Calculated properties

compound & case & functional & remark & C$_{Q}$(⁶⁹Ga) [MHz] & ∫(ρ↑ − ρ↓) dV over the atom's Voronoi cell [electrons] \\
\hline
wurtzite GaN & F$_{\mathrm{i}}$-Mn$_{\mathrm{Ga}}$ associate, charge +1, spin 1, about Cs symmetry, nucleus: Ga with 4 N at 1.93 to 1.98 Å, 3.23 Å from the atom with the most spin, mean of 2 alike & PBEsol on HSE06 geometries & may be spin-contaminated & 19.1 & 0.005 \\